Task: estimate the DFT-r2SCAN result for an O atom (bonded to 1 In, 2 Ga and 1 Zn; 2.53 Å from the defect) at interstitial H (charge -1; as a hydroxyl; nearest metals Zn at 2.5 Å, Zn at 2.6 Å, In at 2.6 Å, In at 2.8 Å and Ga at 2.8 Å) in amorphous In-Ga-Zn-O (In:Ga:Zn = 2:1:1) (remark: such values missed their lab check; a learned potential made the glass; metals trap two of the electrons, and in HSE06 such forms are almost never as stable as charge +1; includes a lasting rearrangement of the glass; the sign means little, as η is near 1).
Answer: ¹⁷O QCC (C_Q) 3.71 MHz and electric-field-gradient (EFG) asymmetry η 0.94

Task: estimate the ωB97M-V//ωB97X-D3(BJ) result for gaseous CoCl2Br⁺ (rearranged, cation of: bromodichlorocobalt).
Answer: ground-state spin multiplicity (2S + 1) 4

Q: What does r2SCAN + Landauer transport give for the Ta-terminated rock-salt TaN(111) / bcc Mo(110) junction (listed from the bottom up, matched at 5:6 surface cells, strained by up to 0.7%, each crystal's close-packed rows turned from the last one's by 19°) (remark: this method missed its lab check on sharp joins of pure metals; an idealized interface)?
A: The Sharvin-corrected specific resistance is 1.43 fΩ m², the mean electron reflection coefficient for incidence from the bottom TaN layer is 72.5 %, the mean electron reflectance for downward incidence from the upper Mo is 60.2 % and the G/A (Landauer) is 0.4629 ×10¹⁵ S/m².

Task: estimate the transition-state theory on r2SCAN-D4//PBE0-D3(BJ) result for the gas-phase reaction TeH(iBu) → TeH2 + Me2C=CH2 (remark: not checked against measurements).
Answer: log10 k∞ (s⁻¹) at 200 °C -5.7, log10 k∞ (s⁻¹) at 300 °C -2.1 and log10 k∞ (s⁻¹) at 400 °C 0.5